Computed values

## Sr2AlRhO6 [Fm-3m], (210) surface
DFT-r2SCAN results
surface energy: 1.45 J/m2

## Ca4Sc2Pb2CO [No. 123]
DFT-r2SCAN results
density: 5.37 g/cm³
energy above competing phases: 89 meV/atom
cohesive energy: 4.45 eV/atom
states at Fermi level: 0.05 per eV per atom

## Y3GaTe6 [Cmc21], (110) surface
DFT-r2SCAN results
surface energy: 0.39 J/m2

## GeB5As4 [No. 82]
DFT-r2SCAN results
shear modulus: 109 GPa
Young's modulus: 258 GPa

## GaSiS [No. 166]
r²SCAN+D4 results
density: 3.37 g/cm³
energy above competing phases: 25 meV/atom

## C40 NbSi2 [P6222]
Meep, on r²SCAN results
wire-grid extinction ratio at 365 nm: 57.5 dB
wire-grid transmittance at 365 nm: 58 %

## BeCl2 (beryllium chloride) [No. 115]
r²SCAN+rVV10 results
shear modulus: 17 GPa
Young's modulus: 42 GPa

## VCrPdAu [No. 119]
DFT-r2SCAN results
volume: 15.2 Å³/atom

## Li2CuSb [No. 63]
DFT-r2SCAN results
volume: 17.3 Å³/atom

## Hf(TeO3)2 [No. 148]
r²SCAN+rVV10 results
shear modulus: 12 GPa
Young's modulus: 29 GPa

## HfW24O50 [No. 143]
r²SCAN+U results
volume: 10.9 Å³/atom

## KBa11Ru4H24O3F [Pm]
DFT-HSE06 results
computed band gap: 3.44 eV

## Cr2Rh4Ga2Al5 [No. 166]
DFT-r2SCAN results
largest atomic moment: 3.07 μB
magnetisation: 0.00 T
size of the spin polarisation at Fermi level: 0.00 %
lead of parallel spins over the best other order: -8.2 meV per magnetic atom

## CuTaMoO6 [No. 4]
DFT-r2SCAN results
static dielectric constant: 80.5

## Sc2O2Se [No. 139], temperature: 600, bands: hse06, doping: 21
Boltzmann transport at a constant relaxation time (r²SCAN's bands fitted to HSE06's, with spin-orbit coupling) results
Seebeck coefficient with 10²¹ electrons per cm³ at 600 K from the bands alone: -106 μV/K
conductivity mass with 10²¹ electrons per cm³ at 600 K: 1.63 mₑ
complexity factor with 10²¹ electrons per cm³ at 600 K: 1.3
peak power factor with electrons at 600 K for 10 fs: 22.6 μW/(cm K²)
peak power factor with electrons at 600 K for 10 fs along the best axis: 33.8 μW/(cm K²)
ratio of the best axis's peak power factor with electrons at 600 K to the worst axis's at that doping: 518.7

## Ba6Sn2NCl [No. 14]
HSEsol results
volume: 36.6 Å³/atom

## Li2BaTb3ScTe6 [No. 160]
DFT-r2SCAN results
formation energy: -1.48 eV/atom

## Al2O3 [Cmc21]
DFT-r2SCAN results
static dielectric constant: 5.2
experiment: Al2O3 (phase not stated): static permittivity = 10 (approximate)

## Sr4Ga10Ge13 [No. 217]
DFT-r2SCAN results
magnetic moment: 0.00 μB/atom

## NaMgH3 [Pnma]
DD-RSH-CAM results
computed excess of the least direct gap over the band gap by DD-RSH-CAM: 0.00 eV

## Ga2S3 [Imm2]
DFT-r2SCAN results
shear modulus: 25 GPa
Young's modulus: 60 GPa

## TbTa4Fe10Al5 [No. 139]
DFT-r2SCAN results
formation energy: -0.16 eV/atom

## NaRuO2 [No. 12]
DFT-r2SCAN results
formation energy: -1.31 eV/atom

## BaSrZr2SeS5 [Pmc21]
r²SCANh results
computed band gap: 1.93 eV

## rhombohedral antimony
r²SCAN+rVV10, with independent particles results
film's extinction coefficient k at 193 nm: 1.89
film's refractive index n at 193 nm: 0.77

## SiO(SeO3) [C2/m]
G₀W₀@r²SCAN results
computed least direct gap by G0W0, before the exciton: 7.27 eV

## RhPtSb [No. 62]
r²SCAN+rVV10 results
density: 13.73 g/cm³
cohesive energy: 5.23 eV/atom
states at Fermi level: 0.27 per eV per atom

## (031)-oriented ordered Sn0.5Ge0.5Se surface [No. 31]
r²SCAN+rVV10 results
surface energy: 0.37 J/m2

## ScAlTeO6 [No. 149]
DFT-r2SCAN results
mean linear thermal expansion at 300 K in the full quasi-harmonic approximation by r2SCAN: 5.7 10⁻⁶/K
share of the positive part of the expansion at 300 K that modes with a negative Grüneisen parameter cancel, by r2SCAN: 3 %
ratio of the lattice thermal conductivity to the linear expansion at 300 K in r2SCAN: 2.60 MW/m

## TaOBr3 (tantalum oxytribromide) [No. 12]
DFT-r2SCAN results
static dielectric constant: 28.6

## Hg3MoO6 [No. 148]
r²SCAN+U results
density: 8.48 g/cm³

## Li2Ca4SbAsO2 [No. 123]
G0W0 with spin-orbit coupling results
computed band gap: 1.73 eV